DFT results

formula	system	theory	remark	log₁₀ of the reaction probability per gas-surface collision at 300 °C, without blocking by the layer
HCOOH(a) → HCOO(a) + H(a) on the Mo(110) surface with a preadsorbed fluorine density of 10.7 atoms/nm²	1.12 nm² cell	harmonic transition-state theory on rev-vdW-DF2	this method missed its lab check on clean surfaces' barriers; the layer has a lower arrangement that the search missed; the barrier may be too high, as the path starts above the reactants' lowest state; any barrier to entering the layer is left out	0.0